indium aluminum nitride InAl7N8 (space group Cm), Ru_Al, ordered alloy, Wyckoff position 4b, coordinated by 4 N at an average distance of 1.90 Å | r²SCAN (remark: this charge state isn't settled) | shortest Ru–N bond length, q = -1: 2.10 Å | magnitude of the Ru displacement from its lattice site for defect charge -1: 0.18 Å
scandium aluminum nitride ScAl7N8 (space group Cm), Ru_i, ordered phase of the alloy | r²SCAN | shortest Ru–N bond length, q = +3: 1.97 Å | shortest Ru–N bond length, q = +2: 2.07 Å | shortest Ru–N bond length, q = +1: 2.26 Å | shortest Ru–N bond length, q = 0: 1.98 Å | shortest Ru–N bond length, q = -1: 2.03 Å | shortest Ru–N bond length, q = -2: 2.06 Å
α-gallium(III) nitride, Ru_Ga | r²SCAN | shortest Ru–N bond length, q = 0: 2.00 Å | magnitude of the Ru displacement from its lattice site for defect charge 0: 0.14 Å
wurtzite indium(III) nitride, Ru_i | HSE | shortest Ru–N bond length, q = +3: 1.86 Å | shortest Ru–N bond length, q = +2: 2.30 Å